Computed values

- Hf2S10Ti2Zr, two-dimensional structure, +1% uniaxial strain in its plane, at right angles to a shortest lattice vector: PBEsol reciprocal of the direction-averaged inverse hole effective mass 0.192 m₀, E_strain 0.685 meV per atom, uniaxial stress (tension positive) 0.767 N/m
- Nb2S5 (space group Pbam): PBEsol cell volume per atom 25.9 Å3/atom
- In3AlN4 (space group C2/m), +1% uniaxial strain along [010]: PBE cell volume per atom 12.0 Å3/atom
- MgO4SiZn (space group Imma): PBEsol formation energy -2.38 eV per atom
- Al2GaInO6 (space group R3): PBE calculated smallest direct gap 3.186 eV
- F6Pb2Zn (space group I4/mmm): rVV10 calculated smallest direct gap 4.026 eV
- Cs2PbF6 (space group Fm-3m), on the lattice of Cs2GeF6: PBE+D3 ν_VRH 0.357, vL (polycrystal) 2.635 km/s, transverse acoustic velocity vT in polycrystalline form 1.242 km/s, Debye temperature ΘD from the average sound velocity 152.1 K
- H6Na3NbO7 (space group R3), on the lattice of Na3H6VO7: LDA calculated band gap 4.44 eV
- GeSnTe2 (space group R-3m), +3.6% biaxial strain in the (0001) plane: LDA E_strain 18.68 meV per atom, average of the two in-plane principal stresses (tension taken as positive) 2.747 GPa
- Ruddlesden-Popper barium orthostannate: WC calculated band gap 2.71 eV
- strontium hydride bromide (space group P4/nmm): HSE06@PBE calculated band gap 4.83 eV
- FGe2N (space group Pmn21): GLLB-SC effective mass of electrons 0.27 m₀